DFT (PBEsol) predicts that the (100) surface of GeSi2N4 [P21/m] (13.5 Å film) has an E_vac − E_VBM of 6.93 eV.
PBE+D3(BJ) gives ZrAsBr [P3m1] an atomic volume of 25.3 Å³/atom.
DFT (r2SCAN) predicts that a thin (11-20)-oriented layer of Al3Ag (~10 Å thick, outermost Ag replaced by Mg) (remark: doubtful) has an average DOS within approximately ±0.2 eV of the Fermi level of 0.433 states/eV per atom.
rev-vdW-DF2 gives a 2D slab of PbPTe3 [R-3] (1-layer-thick film) a cleaving energy of 0.25 J/m².